First-principles data

Crystal & Symmetry & Case & Functional & Remark & Result \\
\hline
HfSi2 & Cmcm & interstitial C next to a vacancy of Hf & r²SCAN & not checked against measurements & formation energy above that of the most favorable C site, at the Hf-rich extreme where the formation energy of a native defect falls to zero 1.80 eV; formation energy above that of the most favorable C site, at the Si-rich extreme where the formation energy of a native defect falls to zero 0.00 eV; formation energy relative to the most stable C site, at the midpoint of the chemical potential range 0.42 eV \\
α-quartz SiO2(10-10) with 7.6 vicinal silanols per nm² & - & etch step (*O)3SiF + HF(g) → (*O)2SiF2 + *OH (HF breaking the Si-O back bond, with a neighbouring group of the surface as the proton's relay), 1.31 nm² cell & HSE06-D3(BJ)//r²SCAN+rVV10 & not checked against measurements & reactant adsorption energy (negative if bound) -0.66 eV; reaction energy from separated reactants to product -0.30 eV \\